| Crystal | Symmetry | Functional | Remark | net magnetic moment μ [Bohr magnetons per atom] |
|---|---|---|---|---|
| rhombohedral IrK6LaO21Ta6 | R-3 | r²SCANh | - | 0.00 |
| La3InTh2N4 | P63/mmc | r2SCAN meta-GGA | - | 0.11 |
| triclinic Cd10GdLiO8S4 | P1 | r2SCAN meta-GGA | the magnetic order is undecided | 0.29 |
| orthorhombic B16HfV15 | Pmm2 | r2SCAN meta-GGA | - | 0.00 |
| tetragonal Ba3CsGe4N9Sc12 | P4/nmm | r2SCAN meta-GGA | the magnetic order is undecided | 0.02 |
| Ta3NbSi2 | Cmmm | DFT (PBEsol) | - | 0.00 |
| rhombohedral Cl8RbSc8 | R-3m | r²SCAN+rVV10 | the magnetic order is undecided | 0.29 |
| orthorhombic AlB2Re2 | Cmmm | r2SCAN meta-GGA | - | 0.00 |
| NiPd4Pt2 | I4/mmm | r2SCAN meta-GGA | - | 0.47 |
| monoclinic BaCa3F2N2 | P2/c | HSE06 hybrid DFT | - | 0.00 |
| 1T-niobium(IV) telluride | - | rev-vdW-DF2 | - | 0.00 |
| tetragonal Be5Hg3Te10Zn2 | I-42d | r2SCAN meta-GGA | - | 0.00 |